NiCoTiSi₆ (Cm), manganese-for-nickel substitution (Mn(Ni)), 1/4 substitution by DFT-LDA -> density of states within about 0.4 eV of the Fermi level 0.406 states/eV per atom
3R-niobium disulphide by GFN1-xTB (tight binding) -> density of states within about 0.4 eV of the Fermi level 0.970 states/eV per atom
CoFe₂Al₂ (C2/m) by DFT (PBEsol) -> density of states within about 0.4 eV of the Fermi level 0.721 states/eV per atom, spin polarisation near the Fermi level -39.34 %, largest spin moment on one atom 2.230 μB
Ag₄CsSe₃ (P4/mmm) by r2SCAN meta-GGA -> density of states within about 0.4 eV of the Fermi level 0.425 states/eV per atom
B1 hafnium mononitride by r2SCAN meta-GGA -> density of states within about 0.4 eV of the Fermi level 0.297 states/eV per atom, highest zone-centre vibration of the computed cell 505.8 cm⁻¹
Cu3Co3S4Se2 (P3m1), Cl substituting for Se (3-fold site), 16.7% Cl by WC -> density of states within about 0.4 eV of the Fermi level 0.774 states/eV per atom, spin polarisation near the Fermi level -4.70 %, largest spin moment on one atom 0.707 μB
NbTaHfC₃ (P3m1), neutral tantalum-on-hafnium antisite (Ta(Hf)), supercell of 24 atoms by DFT (PBEsol) -> density of states within about 0.4 eV of the Fermi level 0.311 states/eV per atom
Si₄GeC₃ (P-43m) by DFT-LDA (remark: doubtful) -> density of states within about 0.4 eV of the Fermi level 0.102 states/eV per atom
BiReO₄ (Cmcm) by TPSS (remark: doubtful) -> density of states within about 0.4 eV of the Fermi level 0.234 states/eV per atom
CSi₅ (P-6m2), neutral silicon-on-carbon antisite (Si(C)), supercell of 36 atoms by r2SCAN meta-GGA -> density of states within about 0.4 eV of the Fermi level 0.094 states/eV per atom
PdSe2 (Pbca) by r2SCAN+rVV10 -> density of states within about 0.4 eV of the Fermi level 0.550 states/eV per atom
fluorite-type CoSi2 (Fm-3m), neutral Co-on-Si antisite, 24-atom cell by r2SCAN meta-GGA -> density of states within about 0.4 eV of the Fermi level 0.350 states/eV per atom, spin polarisation near the Fermi level 8.18 %, net spin moment of the cell 1.689 μB, largest spin moment on one atom 1.632 μB
PdZrWS6 (Cm) by PBE+D3(BJ) -> density of states within about 0.4 eV of the Fermi level 0.206 states/eV per atom
SnSTe, sheet by DFT-LDA (remark: doubtful) -> density of states within about 0.4 eV of the Fermi level 0.377 states/eV per atom
AuAgMg₂ (P4/mmm) by r2SCAN meta-GGA -> density of states within about 0.4 eV of the Fermi level 0.276 states/eV per atom
NiRuMo₆ (Pm-3), aluminum-for-nickel substitution (Al(Ni)), 1/4 substitution by DFT (PBEsol) -> density of states within about 0.4 eV of the Fermi level 1.062 states/eV per atom